According to r2SCAN+D3(BJ), BeZnS2 (Pna21) (remark: doubtful) has a mean electron effective mass of 0.46 electron masses.
According to DFT-r2SCAN, a sheet of Pt2SSe2Te (P21) (4 layers) has a mean electron effective mass of 0.77 electron masses.